When dissolved V in Ru2Al3 [I4/mmm] (rich limits set by the pure elements or spontaneous vacancies, ignoring other compounds) is calculated with optB86b-vdW on r²SCAN geometries (remark: the same calculation in r2SCAN missed its lab check; this route is in doubt), the activation energy for Ru-vacancy-mediated diffusion at equilibrium under Ru-rich conditions, referenced to the most stable site is 7.50 eV and the equilibrium activation energy Q for diffusion via Ru vacancies in the Al-rich limit, measured from its lowest-energy site is 3.69 eV.

We ran DFT-r2SCAN on dissolved Au in RuTi [Pm-3m] (rich limits set by the pure elements or spontaneous vacancies, ignoring other compounds) (remark: this method missed its lab check; this route is in doubt) and found that its activation energy for Ru-vacancy-mediated diffusion at equilibrium under Ru-rich conditions, referenced to the most stable site is 7.71 eV and its equilibrium activation energy Q for diffusion via Ru vacancies in the Ti-rich limit, measured from its lowest-energy site is 5.01 eV.

When zinc impurity atoms dissolved in cubic RuSi [Pm-3m] (rich limits set by the pure elements or spontaneous vacancies, ignoring other compounds) is calculated with RPBE on r²SCAN geometries (remark: the same calculation in r2SCAN missed its lab check; this route is in doubt), the activation energy for Ru-vacancy-mediated diffusion at equilibrium under Ru-rich conditions, referenced to the most stable site is 6.89 eV and the equilibrium activation energy Q for diffusion via Ru vacancies in the Si-rich limit, measured from its lowest-energy site is 5.48 eV.